First-principles data

An O atom (bonded to 1 In and 3 Zn; 2.09 Å from the defect) at interstitial H (charge -1; as a hydroxyl; nearest metals Zn at 2.5 Å, In at 2.5 Å, Zn at 2.5 Å, In at 2.6 Å and Zn at 2.6 Å) in InGaZnO₄ (amorphous, quench rate = 3 K/ps) was studied in r2SCAN meta-GGA (remark: not checked against measurements; a learned potential made the glass; it may ionize in a larger cell; metals trap two of the electrons, and in HSE06 such forms are almost never as stable as charge +1; includes a lasting rearrangement of the glass; without the cell's charged background, about 0.2 eV higher per unit of positive charge; with the core hole its sign may differ), where its initial-state O 1s binding-energy shift (relative to its element's mean in the defect-free film) equals -0.04 eV and its initial-state O 1s binding-energy shift (relative to the same atom without the defect) equals 0.03 eV.

An O atom (bonded to 1 In, 2 Ga and 1 Zn; 3.68 Å from the defect) at interstitial H (charge -1; as a hydroxyl; nearest metals Ga at 2.4 Å, In at 2.8 Å, Zn at 2.9 Å, Zn at 3.0 Å and Ga at 3.6 Å) in a-InGaZnO (In:Ga:Zn = 3:2:1) was studied in r2SCAN meta-GGA (remark: not checked against measurements; a learned potential made the glass; it may ionize in a larger cell; metals trap two of the electrons, and in HSE06 such forms are almost never as stable as charge +1; includes a lasting rearrangement of the glass; without the cell's charged background, about 0.2 eV higher per unit of positive charge; with the core hole its sign may differ), where its initial-state O 1s binding-energy shift (relative to its element's mean in the defect-free film) equals 0.29 eV and its initial-state O 1s binding-energy shift (relative to the same atom without the defect) equals 0.21 eV.